DFT results

CdZnSnO4 (Imma, No. 74), neutral antisite Sn on the Zn sublattice (Sn(Zn)), 28-site supercell; PBEsol; avg. 1NN radial relaxation around the defect (+ outward, − inward) 0.137 Å; maximum atomic displacement in the host lattice 0.153 Å
ZrTa4C5 (C2/m), neutral Ta vacancy (site 1 of 2), 30-atom cell; PBE; avg. 1NN radial relaxation around the defect (+ outward, − inward) 0.037 Å; maximum atomic displacement in the host lattice 0.092 Å
VCoNiSi3 (R3m, No. 160), neutral missing vanadium atom (Va(V)), 24-site supercell; PBEsol; avg. 1NN radial relaxation around the defect (+ outward, − inward) 0.044 Å; maximum atomic displacement in the host lattice 0.130 Å
WZrSeTe3 (P3m1), neutral W vacancy, 24-atom cell; rev-vdW-DF2; avg. 1NN radial relaxation around the defect (+ outward, − inward) -0.027 Å; maximum atomic displacement in the host lattice 0.114 Å
wurtzite cadmium telluride (P6_3mc, No. 186), neutral missing Te atom (v(Te)), 36-site supercell; PBE; avg. 1NN radial relaxation around the defect (+ outward, − inward) -0.066 Å; maximum atomic displacement in the host lattice 0.996 Å
Cd6ZnS7 (P1), neutral S vacancy (site 6 of 7), 28-atom cell; PBEsol; avg. 1NN radial relaxation around the defect (+ outward, − inward) -0.303 Å; maximum atomic displacement in the host lattice 0.639 Å
YSc2N3 (C2/m, No. 12), neutral missing Sc atom (v(Sc)) (site 1 of 2), 24-site supercell; r2SCAN; avg. 1NN radial relaxation around the defect (+ outward, − inward) 0.146 Å; maximum atomic displacement in the host lattice 0.164 Å
TaNbP2 (Cm), neutral P-on-Ta antisite (site 1 of 3), 36-atom cell; r2SCAN; avg. 1NN radial relaxation around the defect (+ outward, − inward) 0.011 Å; maximum atomic displacement in the host lattice 0.056 Å